First-principles data

According to HSE06, orthorhombic Sn7CeO16 (Fmmm) has a calculated band gap of 3.23 eV.
At the r²SCAN level, Mn5Ti3GeO18 (Cm) shows a bulk elastic modulus of 180 GPa.